Calculated properties

With HSE06, we obtain for a Si dangling bond (backed by two Si and one Ge, a centre of the Pb family) with P in place of the Si near the interface of SiO2 on Si0.5Ge0.5(001) strained to the silicon lattice (in the Si0.5Ge0.5, 0.9 Å away from interface 1) (remark: one site in one model; shallow levels aren't counted) a thermodynamically stable charge state for all Fermi levels in the Si0.5Ge0.5 gap of 0.00 e.